DFT results

Within r2SCAN, the (001) face of stannite copper cadmium germanium sulfide (remark: may be polar) is found to have a surface energy of 1.1 J/m².